Simulation summary

Formula & Space group & System & Method & Magnetic moment [Bohr magnetons per atom] \\
\hline
CoFe$_{6}$ & R$\bar{3}$m, #166 & under 4.5 GPa pressure & DFT (PBEsol) & 2.21 \\
Al$_{2}$Co$_{4}$NbTa & P4/mmm, #123 & - & TPSS & 0.50 \\
YCu2O4 & I41/a & +3% biaxial strain in the (001) plane, other dimensions held & r2SCAN meta-GGA & 0.14 \\
NiMoF6 & R-3 & +2.4% uniaxial strain along [0001] & PBEsol+SOC & 0.00 \\